free-standing (-101) slab of monoclinic (P21/c) ZrO2 with 8 cation layers, after adsorption of 1 NH3 per 35 Å² on each of the two surfaces | r2SCAN+rVV10 (remark: the same calculation in HSE06 missed its lab check; sensitive to the arrangement of H; the k-mesh can miss a band edge) | ionisation energy (from the bulk band edge, mean of both faces): 5.62 eV
unsupported (001) nanosheet comprising 6 cationic layers of orthorhombic Pca21-HfO2, 1×2 slab, polar direction c, coverage of 2 OH⁻ (positive face) and 2 H⁺ (negative face) per 52 Å² cell, 1 substitutional Zr per cell on the Hf sublattice in the positive face's first cation plane | r2SCAN+rVV10 (remark: not checked against measurements; sensitive to the arrangement of H; the k-mesh can miss a band edge) | ionisation energy (polarization's positive face): 6.92 eV | ionisation energy (polarization's negative face): 5.82 eV | electron affinity (polarization's positive face): 2.74 eV | electron affinity (polarization's negative face): 1.64 eV | calculated band gap (counting any surface states): 4.2 eV
unsupported 6-cation-layer HfO2 (100) slab cleaved from the antipolar Pbca phase, indices for (a, b, c) = (10.0, 5.2, 5.0) Å, 4 H2O(ads) per 26 Å² on each side | r2SCAN+rVV10 (remark: not checked against measurements; some molecules are loosely bound and turn easily; sensitive to the arrangement of H; the k-mesh can miss a band edge) | ionisation energy (mean of both faces): 7.71 eV | electron affinity (mean of both faces): 2.91 eV | calculated band gap (counting any surface states): 4.8 eV